{"compound": "AgAsSe2", "space_group": "P2/c, #13", "method": "DFT-r2SCAN", "magnetic moment [μB/atom]": 0.00}
{"compound": "TlBiO2", "space_group": "C2/c, #15", "method": "DFT-PBE", "magnetic moment [μB/atom]": 0.00}
{"compound": "monoclinic trirutile CrTa2O6", "method": "r2SCAN+U", "magnetic moment [μB/atom]": 0.00}
{"compound": "SrMnTc2O6", "space_group": "R3", "method": "r2SCAN+U", "magnetic moment [μB/atom]": 0.50}
{"compound": "FrCaI3", "space_group": "Pnma, #62", "method": "r2SCAN+rVV10", "magnetic moment [μB/atom]": 0.00}
{"compound": "FeZrO3F2", "space_group": "C2/c, #15", "method": "DFT-r2SCAN", "magnetic moment [μB/atom]": 0.00}
{"compound": "Mg3N2", "space_group": "P-3m1, #164", "method": "r2SCANh", "magnetic moment [μB/atom]": 0.00}
{"compound": "BaVF4", "space_group": "Cmc21", "method": "r2SCAN+U", "magnetic moment [μB/atom]": 0.00}
{"compound": "BaAg2TiS4", "space_group": "I-42m", "method": "DFT-r2SCAN", "magnetic moment [μB/atom]": 0.00}
{"compound": "Y2Co15Al2", "space_group": "R-3m, #166", "method": "DFT-r2SCAN", "magnetic moment [μB/atom]": 1.23}
{"compound": "LiGaI3", "space_group": "P-31m", "method": "r2SCAN+rVV10", "magnetic moment [μB/atom]": 0.00}
{"compound": "WMo2S5", "space_group": "Cm, #8", "method": "r2SCAN+rVV10", "magnetic moment [μB/atom]": 0.00}